DFT results

Crystal, Space group, System, Method, Remark, Surface formation energy [J/m²]
Tl2CeSe3, #11, (20-1) slab, r2SCAN+rVV10, -, 0.3
Al8BiAs7, F-43m, (331) surface, r²SCAN, may be polar, 1.0
CrMnAs2, #31, (101) slab, r²SCAN, -, 1.0
K4SnO4, P-1, (10-1) surface, r²SCAN, -, 0.4
Zr9Mo4B, #194, (10-11) slab, r²SCAN, -, 2.1
LaTeCl, #129, (001) slab, r2SCAN+rVV10, -, 0.6
Sr3Zn2As4, C2/m, (10-1) surface, r²SCAN, -, 0.6
BaCuSn2, #63, (110) slab, r2SCAN+rVV10, -, 0.8
spodumene (LiAlSi2O6), -, (100) slab, r²SCAN, -, 1.2
Bi2SeS2, #62, (100) slab, r2SCAN+rVV10, -, 0.3
Zn3BeTe4, #215, (100) slab, r2SCAN+rVV10, -, 0.6
FeSi-type rhodium monosilicide, -, (210) slab, r²SCAN, -, 1.7